Computed values

[r2SCAN ΔSCF on r2SCAN+rVV10 geometries] hydroxylated rutile SnO2(110), with 4.7 terminal OH and 4.7 bridging OH per nm², surface O atom (bonded to Sn, and to Sn of the adsorbate; accepting an H bond from O; level with the adsorbate-free surface's top heavy atom) beside the adsorbed product of the step (O)2Sn(NMe2)2* + H2O → (O)2Sn(NMe2)(OH)* + HNMe2 (earlier: Sn(NMe2)4 binds at O-H and loses NMe2 as HNMe2, then the grafted group loses NMe2 as HNMe2 to another O-H), coverage 0.78 per nm² (remark: its lab check passed, but had no case like this; one NMe2 had taken a further hydrogen beforehand, which the equation doesn't show; the product may have lower forms): E_B(O 1s) (adsorbate-free surface E_vac = 0, calibrated to one experimental line) = 535.31 eV, O 1s core-level shift with respect to the substrate line = -0.69 eV, initial-state component of the O 1s binding energy shift with respect to the substrate line = -0.83 eV, screening component of the substrate-referenced oxygen 1s binding-energy shift = 0.14 eV
[r²SCAN] cubic ZnS, sulfur divacancy, charge +2, atom: S with 4 Zn at 2.26 to 2.42 Å, 3.8 Å from the defect: ground-state partial charge on sulfur from Bader analysis = -0.93 e, S Bader charge variation ΔQ with respect to the perfect lattice = 0.01 e
[r2SCAN+rVV10 on r2SCAN geometries] bare TiN(100), one impact of a neutral 15 eV Ar atom, incident along the normal, on a line that passes 1.08 Å from N at the top and 1.12 Å from Ti 0.2 Å below the top, slab at 0 K, at the moment of the greatest force on the projectile (remark: not checked against measurements; one trajectory, not a mean): P.E. w.r.t. the resting slab and a non-interacting projectile = 9.12 eV
[r2SCAN on HSE06 geometries] monoclinic ZrO2, substitutional F impurity at the O site paired with a substitutional Ti impurity at the Zr site, charge -1, spin 1, on the O site with 3 Zr at a mean 2.09 Å, about C1 symmetry, nucleus: O with 2 Zr at 1.99 to 2.07 Å and 1 Ti at 2.14 Å, 2.14 Å from the atom with the most spin: C_Q(¹⁷O) = -0.68 MHz, site spin magnetisation (Voronoi-cell integration) = 0.035 electrons
[HSE06 on r2SCAN geometries] non-crystalline In–Ga–Zn oxide with [In]:[Ga]:[Zn] = 10:1:1, Zn atom (bonded to 4 O; 3.42 Å from the defect) at interstitial H (charge -1; as a hydroxyl; nearest metals Ga at 2.4 Å, In at 2.6 Å, In at 2.7 Å, In at 2.7 Å and In at 3.2 Å) (remark: such values missed their lab check; a learned potential made the glass; metals trap two of the electrons, and in HSE06 such forms are almost never as stable as charge +1; includes a lasting rearrangement of the glass): ⁶⁷Zn C_Q = 39.8 MHz
[optB88-vdW//rev-vdW-DF2] reaction Ru(Me-amd)2(CO)2* → Ru(Me-amd)(CO)2* + Me-amd* on Ru(0001) precovered with 4.4 C2H5 per nm², 1.59 nm² cell, Me-amd: N,N'-dimethylacetamidinate (remark: the same calculation in rev-vdW-DF2 missed its lab check on clean surfaces' barriers; the layer rearranges into a higher form than its reference, and a lower one may exist; the search may have missed a lower arrangement of the layer; DFT didn't follow the whole path): E_TS − E_IS, with the adsorbed reactant as initial state = 0.34 eV, apparent activation barrier, referenced to the gas-phase reactant = -1.86 eV
[r2SCAN+rVV10] Pbca Hf0.5Zr0.5O2 with 3.12% Mg cation-site substitution, 1.56% compensating O-site vacancies and 1.56% uncompensated O-site vacancies, stress-free, one quasi-random Zr16Hf15MgO62 cell: average Bader charge per Mg atom = 1.77 e, average Bader charge per Hf atom = 2.71 e, average Bader charge per Zr atom = 2.62 e, average Bader charge per O atom = -1.36 e
[HSE] interstitial H near the interface of SiO2 on Si(111), 3.4 Å into the amorphous SiO2 from interface 1, bonded to 1 O at charge +1, bonded to 1 Si at charge -1 (remark: one site in one model; one charge is only metastable; its rebonding leaves an atom further out short of a bond; the H stays a proton, with its electrons on the stack's own atoms; this method missed its lab check; includes rebonding): ε_vert(0→+1) − E_V(Si) = 0.35 eV, structural relaxation energy after vertical charging, q = 0 to q = +1 = 1.28 eV, configuration-coordinate difference ΔQ between the +1 and 0 charge states = 11.5 amu^½ Å